- product complex for the gas-phase ligand-exchange reaction GaH₂(C₂H₅) + AlH₃ → GaH₃ + AlH₂(C₂H₅), multiplicity = 1: r2SCAN-D4//ωB97X-D3(BJ) (remark: not checked against measurements) H(298 K) − ΣH(free reactants, 298 K) -151.3 kJ/mol
- the product complex of the gas-phase protolysis InHF2 + H2 → InH2F + HF, singlet: PW6B95-D3(BJ)//ωB97X-D3(BJ) (remark: not checked against measurements) H(298 K) − ΣH(free reactants, 298 K) -16.5 kJ/mol
- an intermediate of the gas-phase ligand exchange Hf(CH3O)4 + AlCl3 → Hf(CH3O)3Cl + Al(CH3O)Cl2, singlet, with both the old and the new bonds: ωB97M-V//ωB97X-D3(BJ) (remark: not checked against measurements) H(298 K) − ΣH(free reactants, 298 K) -197.5 kJ/mol
- product-side complex of the gas-phase protolysis Ti(CH₃CH(CH₃)O)4 + HCl = Ti(CH₃CH(CH₃)O)3Cl + CH₃CH(CH₃)OH, multiplicity = 1: PBE0-D3(BJ)//ωB97X-D3(BJ) (remark: not checked against measurements) H(298 K) − ΣH(free reactants, 298 K) -74.4 kJ/mol
- reactant complex of the gas-phase oxidative addition Ir(Me-amd)(CO)2 + N2H4 → Ir(Me-amd)(NH2)2(CO)2, singlet; Me-amd: N,N'-dimethylacetamidinate: r2SCAN-D4//ωB97X-D3(BJ) (remark: not checked against measurements) H(298 K) − ΣH(free reactants, 298 K) -26.3 kJ/mol
- initial complex of GaF₃ with SiCl₄ on the gas-phase ligand-exchange pathway to GaClF₂ + SiCl₃F, multiplicity = 1: PBE0-D3(BJ)//ωB97X-D3(BJ) (remark: not checked against measurements) H(298 K) − ΣH(free reactants, 298 K) -35.7 kJ/mol
- initial complex of VCl₄ with Zn(C₂H₅)₂ on the gas-phase ligand-exchange pathway to V(C₂H₅)Cl₃ + Zn(C₂H₅)Cl, in the doublet electronic state: r2SCAN-D4//ωB97X-D3(BJ) (remark: not checked against measurements) H(298 K) − ΣH(free reactants, 298 K) -19.5 kJ/mol
- product complex for the gas-phase ligand-exchange reaction Zr(CH₃)F₃ + Al(CH₃)₃ → Zr(CH₃)₂F₂ + Al(CH₃)₂F, multiplicity = 1: PW6B95-D3(BJ)//ωB97X-D3(BJ) (remark: not checked against measurements) H(298 K) − ΣH(free reactants, 298 K) -121.2 kJ/mol
- product complex of the gas-phase protolysis WH2Cp2 + HBr → WH2CpBr + CpH, multiplicity = 1: PBE0-D3(BJ)//ωB97X-D3(BJ) (remark: not checked against measurements) H(298 K) − ΣH(free reactants, 298 K) -25.8 kJ/mol
- reactant complex of the gas-phase protolysis MoO2(acac)2 + HN(CH3)2 → MoO2(N(CH3)2)(acac) + Hacac, singlet; Hacac: acetylacetone (enol), acac: acetylacetonate: PBE0-D3(BJ)//ωB97X-D3(BJ) (remark: not checked against measurements) H(298 K) − ΣH(free reactants, 298 K) -30.8 kJ/mol
- product complex for the gas-phase ligand-exchange reaction Rh(CH₃)F₅ + Al(CH₃)₃ → Rh(CH₃)₂F₄ + Al(CH₃)₂F, quartet state: ωB97M-V//ωB97X-D3(BJ) (remark: not checked against measurements; a species has a lower, rearranged form; a species is a high-lying quartet, not what would really form) H(298 K) − ΣH(free reactants, 298 K) -601.5 kJ/mol
- encounter complex in the gas-phase protolytic reaction of TaFI₄ with HF yielding TaF₂I₃ and HI, multiplicity = 1: PW6B95-D3(BJ)//ωB97X-D3(BJ) (remark: not checked against measurements) H(298 K) − ΣH(free reactants, 298 K) -22.6 kJ/mol